Simulation summary

With r²SCAN, we obtain for La2Ni3Al5 (Cmc21) an electronic density of states at the Fermi level N(E_F) of 0.65 per eV per atom.
Calculations on CsKVS3 (C2/m) with r2SCAN+rVV10 yield a K NQCC (absolute value) of 1.37 MHz, a highest ν_NQR(K) of 0.690 MHz, a vanadium electric field gradient (V_zz) of 5.57 ×10²¹ V/m², a quadrupole asymmetry parameter for vanadium of 0.60, a V NQCC (absolute value) of 7.01 MHz and a highest ν_NQR(V) of 1.45 MHz.
Calculations on Sr(BF4)Br (Pmn21) with r²SCAN yield a density-of-states mass of conduction electrons of 0.53 m0, an effective density of states in the conduction band at room temperature of 9.6e+18 cm^-3, a ΔE to next CB of 0.30 eV, a valence-band hole effective mass of 1.3 m0, a DOS effective mass m*_DOS (holes) of 8.4 m0 and a N_v at room temperature of 6.1e+20 cm^-3.
Calculations on YZr5N4 (C2/m) with r²SCAN yield a ΔE_f of -1.5 eV/atom.